Simulation summary

MACE-MPA-0+D3(BJ) (machine-learned potential) predicts that YAgSeTe (R-3m) has a formation energy of -1.06 eV per atom.
r2SCAN predicts that SnGe2C4Si (Aem2) has a V/N of 12.4 A^3/atom.
SevenNet-0 (machine-learned potential) predicts that intermetallic Zn7Ni (Fm-3m) has a V/N of 13.9 A^3/atom.
PBEsol predicts that AlInGa2PSb3 (P1) (ordered P1 structure with 50% unlike-atom pairs) has a formation energy of -0.11 eV per atom.
MS-B86bl predicts that intermetallic Ta4CoRh (F-43m) (remark: not the ground state; doubtful) has a calculated electronic band gap of 0.00 eV.
rVV10 predicts that C9H5N (P-1) (P = 1.5 GPa) has a min. optical phonon freq. at Γ (imag. as negative) of 37.23 cm^-1.
r²SCAN+SOC gives BaSrAu3Al4As (Pmm2) an average DOS within approximately ±0.2 eV of the Fermi level of 0.451 states/eV per atom.
r2SCAN gives intermetallic Ru2RhNi2Ga5 (R-3m) ([0001] axis strained uniaxially by -0.5%) an optical reflectivity at a wavelength of 589 nm of 48.77 %, a n(589 nm) of 2.652, a 589 nm extinction coefficient of 2.714, a n(193 nm) of 2.446 and a 193 nm extinction coefficient of 2.221.